Calculated properties

* CsKHgO₂ (I4mm): hybrid DFT (HSE06) (remark: doubtful: two programs disagree under PBEsol) mean nearest-neighbor separation 2.304 Å
* BaSrCuZn (R3m), constrained to the BaSrPtZn lattice: DFT (r2SCAN) mean nearest-neighbor separation 2.945 Å, mean distance between the copper site and the 3 closest atoms 2.582 Å
* CaMg₂P₂ (P3̄m1), -3.6% strain along [0001], no Poisson relaxation: DFT (r2SCAN) mean nearest-neighbor separation 2.636 Å, shortest center-to-vertex distance in the Ca coordination polyhedron 2.964 Å, distance from Ca to its farthest first-shell neighbor 2.964 Å
* Cs₂MgPbSe₄ (I4̄2m), constrained to the Cs₂MgPbTe₄ lattice: hybrid DFT (HSE06) mean nearest-neighbor separation 2.953 Å, mean distance between the selenium site and the 2 closest atoms 2.691 Å
* fluorite-type lutetium dihydride, applied [001]–[110] shear of +1.5%: DFT (r2SCAN) mean nearest-neighbor separation 2.154 Å, shortest center-to-vertex distance in the Lu coordination polyhedron 2.154 Å, distance from Lu to its farthest first-shell neighbor 2.170 Å
* ScAgCuIn (F-43m), +2% biaxial strain in the (001) plane, other dimensions held: DFT (r2SCAN) mean nearest-neighbor separation 2.881 Å, shortest center-to-vertex distance in the Sc coordination polyhedron 2.881 Å, distance from Sc to its farthest first-shell neighbor 2.881 Å
* NbPt₂Cu (Pmmm), constrained to the WPt₂Cu lattice: DFT (r2SCAN) mean nearest-neighbor separation 2.666 Å, mean distance between the niobium site and the 12 closest atoms 2.747 Å
* YPb2SbO6 (C2/m), +1.5% shear strain between [001] and [010]: hybrid DFT (HSE06) mean nearest-neighbor separation 2.122 Å, shortest center-to-vertex distance in the O coordination polyhedron 1.970 Å, distance from O to its farthest first-shell neighbor 2.264 Å
* thallium hexafluoroarsenate (R3̄), +3% biaxial strain in (112̄0), no Poisson relaxation: DFT (r2SCAN) mean nearest-neighbor separation 1.898 Å, shortest center-to-vertex distance in the As coordination polyhedron 1.742 Å, distance from As to its farthest first-shell neighbor 1.745 Å
* CdMoN2 (P63mc), on the lattice of ZnMoN2: DFT (PBEsol) mean nearest-neighbor separation 1.985 Å, mean distance between the cadmium site and the 4 closest atoms 2.138 Å
* potassium tellurate (I4/mmm), constrained to the Rb₂TeO₄ lattice: DFT (r2SCAN) mean nearest-neighbor separation 2.182 Å, mean distance between the potassium site and the 9 closest atoms 2.899 Å
* CoPd₂Si₆ (P3̄m1), constrained to the CoNi₂Si₆ lattice: DFT (r2SCAN) mean nearest-neighbor separation 2.256 Å, mean distance between the palladium site and the 8 closest atoms 2.355 Å
* In₃AlP₃Sb (Cm), constrained to the Ga₃AlP₃Sb lattice: hybrid DFT (HSE06) mean nearest-neighbor separation 2.379 Å, mean distance between the indium site and the 4 closest atoms 2.500 Å
* HfZrNiSi₃ (Amm2), constrained to the HfTiNiSi₃ lattice: DFT (r2SCAN) mean nearest-neighbor separation 2.515 Å, mean distance between the zirconium site and the 10 closest atoms 2.683 Å
* Be₂Cd₂STe₃ (P4̄m2), constrained to the Be₂Zn₂STe₃ lattice: DFT (r2SCAN) mean nearest-neighbor separation 2.429 Å, mean distance between the cadmium site and the 4 closest atoms 2.680 Å
* InGaAl₂N₄ (P4̄2m), +2.4% biaxial strain in (110), no Poisson relaxation: DFT (r2SCAN) mean nearest-neighbor separation 1.971 Å, shortest center-to-vertex distance in the Ga coordination polyhedron 2.002 Å, distance from Ga to its farthest first-shell neighbor 2.015 Å
* Cd2MnSe3 (P63mc), on the lattice of Cd2MnS3: DFT (r2SCAN) mean nearest-neighbor separation 2.490 Å, mean distance between the selenium site and the 4 closest atoms 2.511 Å
* K6Zn3O (C2/m), on the lattice of K6Hg3O: DFT (PBEsol) mean nearest-neighbor separation 2.555 Å, mean distance between the Zn site and its first-shell neighbors 2.462 Å
* TiNbVBi (I4/mmm), +1% biaxial strain in (100), no Poisson relaxation: DFT (r2SCAN) mean nearest-neighbor separation 2.806 Å, shortest center-to-vertex distance in the Bi coordination polyhedron 2.968 Å, distance from Bi to its farthest first-shell neighbor 3.023 Å
* Cu₃GeS₄ (I4̄2m), constrained to the Ag₃GeS₄ lattice: DFT (r2SCAN) mean nearest-neighbor separation 2.402 Å, mean distance between the copper site and the 4 closest atoms 2.467 Å
* BaSr₃Hf₄O₁₂ (P4/mmm), constrained to the BaSr₃Ti₄O₁₂ lattice: DFT (r2SCAN) mean nearest-neighbor separation 2.121 Å, mean distance between the hafnium site and the 6 closest atoms 1.965 Å
* chalcostibite copper antimony disulfide, +3.6% strain along [100], no Poisson relaxation: hybrid DFT (HSE06) mean nearest-neighbor separation 2.369 Å, shortest center-to-vertex distance in the S coordination polyhedron 2.347 Å, distance from S to its farthest first-shell neighbor 2.431 Å
* 3R-molybdenum diselenide, +1.5% strain along [112̄0], no Poisson relaxation: r2SCAN+D3(BJ) mean nearest-neighbor separation 2.525 Å, shortest center-to-vertex distance in the Mo coordination polyhedron 2.525 Å, distance from Mo to its farthest first-shell neighbor 2.536 Å
* CGe2Si5 (P3m1), +0.75% shear strain between [11-20] and [1-100]: DFT (r2SCAN) mean nearest-neighbor separation 2.224 Å, shortest center-to-vertex distance in the C coordination polyhedron 2.016 Å, distance from C to its farthest first-shell neighbor 2.237 Å
* barium zirconate (I4/mcm), applied [110]–[001] shear of +1.5%: DFT (r2SCAN) mean nearest-neighbor separation 2.264 Å, shortest center-to-vertex distance in the Zr coordination polyhedron 2.103 Å, distance from Zr to its farthest first-shell neighbor 2.104 Å
* La₂CdCu (Pm), constrained to the La₂AuCu lattice: DFT (PBEsol) mean nearest-neighbor separation 2.914 Å, mean distance between the cadmium site and the 9 closest atoms 3.076 Å
* BaBiAsO6 (P312), on the lattice of SrBiAsO6: DFT (r2SCAN) mean nearest-neighbor separation 1.947 Å, mean distance between the barium site and the 6 closest atoms 2.589 Å
* CsIO3 (R3m): hybrid DFT (HSE06) (remark: doubtful: two programs disagree under PBEsol) mean nearest-neighbor separation 2.084 Å
* Pd₈Te (I4/mmm), +2% strain along [001], no Poisson relaxation: DFT (r2SCAN) mean nearest-neighbor separation 2.758 Å, shortest center-to-vertex distance in the Pd coordination polyhedron 2.756 Å, distance from Pd to its farthest first-shell neighbor 2.865 Å
* HfCo₃Zn₂ (P4/mmm), constrained to the VCo₃Zn₂ lattice: DFT (PBEsol) mean nearest-neighbor separation 2.430 Å, mean distance between the hafnium site and the 8 closest atoms 2.530 Å
* Sr3Ga2SnSi (Imm2), +1.5% shear strain between [001] and [100]: DFT (r2SCAN) mean nearest-neighbor separation 2.876 Å, shortest center-to-vertex distance in the Sn coordination polyhedron 2.660 Å, distance from Sn to its farthest first-shell neighbor 2.671 Å
* WPt₂ (I4/mmm), constrained to the TaPt₂ lattice: DFT (r2SCAN) mean nearest-neighbor separation 2.770 Å, mean distance between the tungsten site and the 10 closest atoms 2.782 Å